Simulation summary

| compound | space group | system | method | remark | result | expt. |
|---|---|---|---|---|---|---|
| CrMn4Se8 | R-3m | point defect Cd_Mn (site 1 of 2), 1 in every 8 substituted | DFT-PBEsol | - | mean density of states in a window of roughly ±0.4 eV centred on EF 0.541 states/eV per atom; spin polarization near the Fermi level -22.74 %; total spin magnetic moment of the cell 27.99 μB; largest local spin magnetic moment μ_spin 3.978 μB | - |
| In4GaP3As2 | Imm2 | - | PET-OMAD-S (machine-learned potential) | - | enthalpy of formation -0.2 eV/atom | - |
| CSnPb2 | Pmn21 | - | OFR2 | doubtful: it includes the strain energy of another functional's geometry | enthalpy of formation 0.7 eV/atom | - |
| LaTlI | - | Sr substituting for La in a sheet, 1 in 8 | DFT-HSE06 | doubtful | theoretical widest DOS gap near the Fermi level EF 0.506 eV; total spin magnetic moment of the cell 0.500 μB; largest local spin magnetic moment μ_spin 0.032 μB | - |
| Ga4InPt3La2 | C222 | point defect Pb_Ga (site 1 of 3), 1 in every 12 substituted | optB86b-vdW | doubtful: it includes the strain energy of another functional's geometry | energy of substitution 1.2 eV | - |
| Cd2MgS3 | Immm | point defect P_S (site 2 of 2), 1 in every 15 substituted | DFT-HSE06 | - | energy of substitution 3.0 eV | - |
| In2TlRbICl3 | Pm | - | DFT-PBEsol | doubtful | average electron effective mass 0.45 m₀ | - |
| CaCo2Sn2 | I4/mmm | (100) surface, 6.3 Å film | vdW-DF-cx+SOC | - | theoretical band gap 0.0 eV | - |
| Bi3Mg2Sr4P | Cm | - | DFT-PBEsol | - | compression modulus 35 GPa | - |
| AgBaSi | P213 | - | PET-MAD-S 1.6 (machine-learned potential) | - | mean atomic volume 28 Å³ per atom | - |
| Cr3W | P4/mmm | - | DFT-r2SCAN | doubtful | lattice constant a 4.228 Å; c 2.989 Å | - |
| Ga3Fe13 | Amm2 | - | DFT-PBEsol | - | mean atomic volume 11 Å³ per atom | - |
| CuNiLaSi2 (100) | P4/nmm | film 6.1 angstroms in thickness | optPBE-vdW | - | theoretical band gap 0.0 eV | - |
| wolframite-type magnesium molybdate | - | - | mBEEF | doubtful: it includes the strain energy of another functional's geometry | enthalpy of formation -2.5 eV/atom | MgMoO4 (C2/m): formation enthalpy = -335.5 kcal/mol (298 K) |
| AgSc4Mg | - | film, in (101) orientation,, around 13 angstroms thick, outermost scandium swapped out for yttrium | PBEsol+SOC | - | electron work function 3.1 eV | - |
| Co2ScBSi | I4mm | - | DFT-HSE06 | - | theoretical band gap 0.0 eV | - |
| Sn2CuLi2 | I41/amd | - | DFT-r2SCAN | - | enthalpy of formation -0.3 eV/atom | - |
| Ru | R-3m | neutral H interstitial, 36-atom cell | SOGGA | - | mean density of states in a window of roughly ±0.4 eV centred on EF 0.862 states/eV per atom | - |
| germanium diiodide (GeI2) | P63mc | ultrathin sheet, number of layers: 1 | r²SCAN+rVV10 | - | E_vac − E_CBM 3.6 eV | - |
| bandylite (H4CuBO4Cl) | - | neutral point defect V_Cu, 44-atom supercell, referenced to the pure elements | DFT-r2SCAN | - | defect formation energy 3.9 eV | - |
| ordered Hf0.5Zr0.5SnS4 | C2/m | - | DFT-PBEsol | - | enthalpy of formation -0.9 eV/atom | - |
| Ni5Ru (010) | Pmmn | film 15.0 angstroms in thickness | HISS | - | electron work function 4.0 eV | - |
| MnZnAsO | P4mm | - | HSE12s | - | largest local spin magnetic moment μ_spin 4.139 μB | - |
| NiTaGe (010) | Pnma | film 5.6 angstroms in thickness | DFT-r2SCAN | - | electron work function 4.8 eV | - |